We ran r²SCAN on the Ba-Sr-Ga-Al compound Ba2Sr3GaAl5 (P-6m2) and found that its mean Bader basin volume (Ba) is 32.2 Å³, its mean Bader basin volume (Sr) is 22.1 Å³, its mean Bader basin volume (Ga) is 54.5 Å³ and its mean Bader basin volume (Al) is 28.7 Å³.

When La2GeI2 (R-3m) is calculated with r2SCAN+rVV10, the mean Bader charge (La) is 1.64 e, the mean Bader charge (Ge) is -1.91 e and the mean Bader charge (I) is -0.69 e.

When the Cr-Pd-Bi compound CrPd12Bi3 (P4/mmm) is calculated with r²SCAN, the net magnetic moment is 0.00 μB/atom.

When the Ni-Zn compound NiZn2 (Cmcm) is calculated with r²SCAN, the states at the Fermi level per eV per atom of its element (Ni 3d) is 0.48 and the states at the Fermi level per eV per atom of its element (Zn 3d) is 0.007.

When the Sr-Cu-Al compound Sr3Cu4Al2 (C2/m) is calculated with r²SCAN, the field gradient Vzz (Al) is 2.28 ×10²¹ V/m², the field gradient's asymmetry (Al) is 0.33, the quadrupole coupling size (Al) is 8.08 MHz and the highest NQR line (Al) is 2.37 MHz.

We ran r²SCAN on the La-Au compound La3Au5 (Fdd2) and found that its states at the Fermi level is 0.61 per eV per atom.

When the Mg-W-Pd compound MgWPd6 (P4/mmm) is calculated with r²SCAN, the formation energy is -0.29 eV/atom.

When Ra2LaTaO6 (radium lanthanum tantalum oxide) (C2/m) is calculated with r²SCAN, the mean Bader charge (Ra) is 1.62 e, the mean Bader charge (La) is 2.10 e, the mean Bader charge (Ta) is 3.00 e and the mean Bader charge (O) is -1.39 e.

We ran r²SCAN on Ca2Rh3Bi4 (Fmmm) and found that its net magnetic moment is 0.08 μB/atom.

We ran r²SCAN on In5S7 (indium sulfide) (C2/m) and found that its reflectance (450 nm) is 24 %, its reflectance (550 nm) is 28 %, its reflectance (633 nm) is 27 % and its reflectance (650 nm) is 26 %.

When the Ca-Sc-Au compound CaSc2Au2 (P4/mbm) is calculated with r²SCAN, the absorption of a small sphere in water (400 to 700 nm) is 32 μm²/μm³ and the absorption of a small sphere in water (700 to 1350 nm) is 5.6 μm²/μm³.

When MoCrB3 (Cmcm) is calculated with r²SCAN, the mean Bader basin volume (Mo) is 11.3 Å³, the mean Bader basin volume (Cr) is 9.0 Å³ and the mean Bader basin volume (B) is 7.7 Å³.